We ran SevenNet-0 (machine-learned potential) on IrCo7 (space group No. 225) and found that its bulk elastic modulus is 166 GPa.
When Fe2Sb3 (space group No. 167) is calculated with PBEsol, the bulk elastic modulus is 118 GPa.
We ran MACE-MPA-0 (machine-learned potential) on W3Hf2Ta3C8 (space group No. 10) and found that its bulk elastic modulus is 362 GPa.
We ran HSE06 on Nb4AlSn (space group I422) and found that its bulk elastic modulus is 164 GPa.
When AlGaWO6 (space group No. 163) is calculated with PET-OMat-S+D3(BJ) (machine-learned potential), the bulk elastic modulus is 198 GPa.
We ran PET-OMat-S (machine-learned potential) on RuCo2IrRh2Al6 (space group Pmm2) and found that its bulk elastic modulus is 191 GPa.
When 1T-PtS2 is calculated with r²SCAN+D3(BJ), the bulk elastic modulus is 51 GPa.
When CsIn4I5 (space group No. 166) is calculated with PBEsol, the bulk elastic modulus is 16 GPa.
When C10H4F2O2Se (space group No. 62) is calculated with rVV10, the bulk elastic modulus is 15 GPa.
We ran PBEsol on MnRh5Cu2 (space group No. 139) and found that its bulk elastic modulus is 234 GPa.
When ordered In0.5Al0.5Ni (space group No. 123) is calculated with SevenNet-l3i5 (machine-learned potential), the bulk elastic modulus is 129 GPa.
We ran SevenNet-0 (machine-learned potential) on LiMgAsO4 (space group No. 82) and found that its bulk elastic modulus is 50 GPa.